First-principles data

* NMe3 adsorbed on Si(100)-(2×1), with one OH and one H on each dimer, and every OH on the same side of the row, molecular adsorption, coverage 0.85 nm⁻²: r2SCAN+rVV10 (remark: not checked against measurements) ΔE_ads (negative means binding) -0.75 eV
* monoclinic (P21/c) HfO2 with Mg on 6.25% of the cation sites and compensating vacancies on 3.12% of the O sites, clamped to the polar phase's (001) plane at 0% biaxial strain, in its own lowest orientation, one quasi-random Hf30Mg2O62 cell: r2SCAN+rVV10 volumetric mass density 9.764 g/cc, effective IR-active phonon frequency 348 1/cm
* gas-phase reaction Sn(iPr)Cl3 → SnCl3 + iPr: a collision-limit estimate on CCSD(T)//PBE0-D3(BJ) (remark: not checked against measurements) log10 of the upper-bound first-order rate constant (s⁻¹) in the high-pressure limit at 200 °C -10.1, log10 of the upper-bound first-order rate constant (s⁻¹) in the high-pressure limit at 300 °C -4.9, log10 of the upper-bound first-order rate constant (s⁻¹) in the high-pressure limit at 400 °C -1.2
* amorphous In-Ga-Zn-O (In:Ga:Zn = 2:1:1), O atom (bonded to 3 In and 1 Zn; 3.14 Å from the defect) at an O vacancy (charge +2; the missing O was bonded to 3 In and 1 Zn; nearest metals In at 2.4 Å, Zn at 2.5 Å, In at 2.6 Å, In at 2.6 Å and In at 3.4 Å): r²SCAN (remark: such values missed their lab check; a learned potential made the glass) oxygen-17 quadrupolar coupling C_Q -2.72 MHz, electric-field-gradient (EFG) asymmetry η 0.87
* isolated O⁰–Mg⁰ atom pair, lowest state found, E(AB) − E(A) − E(B): scalar-relativistic r2SCAN (remark: not checked against measurements) V(r = 1.3 Å) 2.502 eV, V(r = 1.4 Å) -0.179 eV, V(r = 1.5 Å) -1.690 eV
* amorphous HfO2 surface at a coverage of 6.7 OH per nm², F atom (bonded to C, and to Hf of the surface) of intact adsorbed CHF3, at a coverage of 0.84/nm²: PBEsol ΔSCF on r2SCAN+rVV10 geometries (remark: its lab check passed, but had no case like this; one small patch, and a learned potential made the glass) E_B(F 1s) (adsorbate-free surface E_vac = 0, calibrated to one experimental line) 693.00 eV
* CdTe (F-43m), 30° partial dislocation of Shockley type, Burgers vector 1/6⟨112⟩, line along ⟨110⟩, glide plane (111), core structure: shuffle set, without the glide set's core column, dipole array with cores 21 Å apart: HSE06 on r2SCAN geometries (remark: this method missed its lab check; the cell has little or no gap, so it may not be converged) highest occupied level relative to the bulk VBM, over both cores (bulk band gap 1.52 eV) 0.92 eV, lowest unoccupied state above the bulk valence band maximum, over both dislocation cores, for a bulk band gap of 1.52 eV 1.16 eV
* the reaction MoF* → Mo* + F* on Si-terminated tetragonal MoSi2(112): harmonic transition-state theory on optB88-vdW//rev-vdW-DF2 (remark: the same calculation in rev-vdW-DF2 missed its lab check on barriers) 200 °C forward rate constant, log10(k/s⁻¹) 5.4, 300 °C forward rate constant, log10(k/s⁻¹) 6.6, 400 °C forward rate constant, log10(k/s⁻¹) 7.4, log10 k_b (s⁻¹ per site, unit coverages) at 300 °C 7.7